First-principles data

Mg2Rh3In (Cmmm) | HSE12s | density of states within about 0.2 eV of the Fermi level 0.313 states/eV per atom | shear modulus (Hill average) 79.06 GPa | Young's modulus (Hill average) 201.0 GPa | Poisson's ratio (Hill average) 0.271 | longitudinal speed of sound in a polycrystal 5.399 km/s | transverse speed of sound in a polycrystal 3.025 km/s
Hf5Mg (P4/mmm) | r2SCAN | density of states within about 0.2 eV of the Fermi level 1.006 states/eV per atom
Hf2VN3 (Immm) | LDA | density of states within about 0.2 eV of the Fermi level 0.545 states/eV per atom | largest spin moment on one atom 0.000 μB
InAl2 (I4/mmm) | r2SCAN | density of states within about 0.2 eV of the Fermi level 0.418 states/eV per atom | Drude plasma energy (mean over directions) 12.02 eV | Drude plasma energy (in the basal plane) 12.34 eV | Drude plasma energy (along c) 11.37 eV | resistivity times mean free path, ρλ (mean over directions) 5.731 10⁻¹⁶ Ω m² | resistivity times mean free path, ρλ (in the basal plane) 5.403 10⁻¹⁶ Ω m²
Li2IrGa (F-43m) | AM05 | density of states within about 0.2 eV of the Fermi level 0.287 states/eV per atom | mean Fermi velocity 8.361 10⁵ m/s | Drude plasma energy (mean over directions) 6.574 eV | resistivity times mean free path, ρλ (mean over directions) 10.10 10⁻¹⁶ Ω m²
Ti3Ir2NiZn3 (P-62m), with the lattice vectors of Ti3Ir2NiAl3 | optPBE-vdW (remark: doubtful: the average over energy may be far from the value at the Fermi level itself, and can even change the other way) | density of states within about 0.2 eV of the Fermi level 0.771 states/eV per atom
MgLaCu2 (Fm-3m), (111) biaxial strain, ε = +3.6% | HSE12s | density of states within about 0.2 eV of the Fermi level 0.740 states/eV per atom | mean Fermi velocity 4.139 10⁵ m/s | mean in-plane stress, positive in tension 2.214 GPa
Nb (columbium) (Fddd), P = 3 GPa | optB88-vdW | density of states within about 0.2 eV of the Fermi level 1.107 states/eV per atom | mean Fermi velocity 5.664 10⁵ m/s
HfTi2Ru (P4/mmm) | PBEsol | density of states within about 0.2 eV of the Fermi level 1.036 states/eV per atom | mean Fermi velocity 3.187 10⁵ m/s | shear modulus (Hill average) 74.80 GPa | Young's modulus (Hill average) 192.7 GPa | elastic constant C11 299.7 GPa | elastic constant C12 84.28 GPa
TaPdGeSi (Pmn2_1) | vdW-DF-cx | density of states within about 0.2 eV of the Fermi level 0.525 states/eV per atom
CuGePSe (R3m), on the lattice of CuGePS | r2SCAN+SOC | density of states within about 0.2 eV of the Fermi level 0.117 states/eV per atom
MgGa2 (R32) | HSE06 | density of states within about 0.2 eV of the Fermi level 0.347 states/eV per atom